We ran DFT (PBEsol) on tetragonal LaAgIn$_{3}$ in #107 and found that its product of resistivity and electron mean free path in the ab plane is 23.95 10⁻¹⁶ Ω m², its ρλ product along [001] is 75.50 10⁻¹⁶ Ω m², its Poisson's ratio ν$_{H}$ in the Hill approximation is 0.311, its polycrystalline longitudinal sound velocity is 3.684 km s⁻¹, its aggregate shear-wave velocity V$_{S}$ is 1.931 km s⁻¹ and its Debye characteristic temperature from elastic data is 220.5 K.
When tetragonal AgNiZn$_{2}$ in #123 is calculated with DFT (r2SCAN), the product of resistivity and electron mean free path in the ab plane is 8.139 10⁻¹⁶ Ω m² and the ρλ product along [001] is 7.189 10⁻¹⁶ Ω m².
We ran DFT (r2SCAN) on tetragonal HfPtZnCu in #119 and found that its product of resistivity and electron mean free path in the ab plane is 10.61 10⁻¹⁶ Ω m² and its ρλ product along [001] is 35.12 10⁻¹⁶ Ω m².
We ran r2SCAN+D3(BJ)-ATM on tetragonal ZrZn$_{2}$Si in #123 (at the lattice parameters of TiZn$_{2}$Si) and found that its product of resistivity and electron mean free path in the ab plane is 12.19 10⁻¹⁶ Ω m² and its ρλ product along [001] is 17.94 10⁻¹⁶ Ω m².
We ran DFT (PBEsol) on tetragonal Hf$_{4}$SiP in #97 and found that its product of resistivity and electron mean free path in the ab plane is 45.38 10⁻¹⁶ Ω m², its ρλ product along [001] is 9.990 10⁻¹⁶ Ω m², its Poisson's ratio ν$_{H}$ in the Hill approximation is 0.210, its polycrystalline longitudinal sound velocity is 5.005 km s⁻¹, its aggregate shear-wave velocity V$_{S}$ is 3.032 km s⁻¹ and its Debye characteristic temperature from elastic data is 383.2 K.
When tetragonal Sc$_{2}$P in #129 is calculated with DFT (PBEsol), the product of resistivity and electron mean free path in the ab plane is 11.20 10⁻¹⁶ Ω m², the ρλ product along [001] is 76.91 10⁻¹⁶ Ω m², the Poisson's ratio ν$_{H}$ in the Hill approximation is 0.217, the polycrystalline longitudinal sound velocity is 7.220 km s⁻¹, the aggregate shear-wave velocity V$_{S}$ is 4.341 km s⁻¹ and the Debye characteristic temperature from elastic data is 546.3 K.
We ran DFT (r2SCAN) on tetragonal MgScSi$_{2}$ in #123 and found that its product of resistivity and electron mean free path in the ab plane is 8.260 10⁻¹⁶ Ω m² and its ρλ product along [001] is 11.86 10⁻¹⁶ Ω m².
We ran PBEsol+D3(BJ) on bct In (uniaxial strain ε = -1% along [001]) and found that its product of resistivity and electron mean free path in the ab plane is 6.598 10⁻¹⁶ Ω m² and its ρλ product along [001] is 6.230 10⁻¹⁶ Ω m².
We ran DFT (LDA) on tetragonal WRu$_{2}$Zn in #123 and found that its product of resistivity and electron mean free path in the ab plane is 8.831 10⁻¹⁶ Ω m² and its ρλ product along [001] is 55.58 10⁻¹⁶ Ω m².
We ran DFT (PBEsol) on hexagonal YNi$_{2}$Zn$_{3}$ in #191 and found that its product of resistivity and electron mean free path in the ab plane is 11.70 10⁻¹⁶ Ω m², its ρλ product along [001] is 6.446 10⁻¹⁶ Ω m², its Poisson's ratio ν$_{H}$ in the Hill approximation is 0.299, its polycrystalline longitudinal sound velocity is 5.123 km s⁻¹, its aggregate shear-wave velocity V$_{S}$ is 2.744 km s⁻¹ and its Debye characteristic temperature from elastic data is 371.8 K.
We ran DFT (r2SCAN) on tetragonal HfZnAl$_{2}$ in #139 and found that its product of resistivity and electron mean free path in the ab plane is 9.892 10⁻¹⁶ Ω m² and its ρλ product along [001] is 9.729 10⁻¹⁶ Ω m².
We ran DFT (PBEsol) on tetragonal CaIr$_{2}$BP in #107 and found that its product of resistivity and electron mean free path in the ab plane is 18.56 10⁻¹⁶ Ω m², its ρλ product along [001] is 13.04 10⁻¹⁶ Ω m², its Poisson's ratio ν$_{H}$ in the Hill approximation is 0.157, its polycrystalline longitudinal sound velocity is 4.764 km s⁻¹, its aggregate shear-wave velocity V$_{S}$ is 3.039 km s⁻¹ and its Debye characteristic temperature from elastic data is 408.3 K.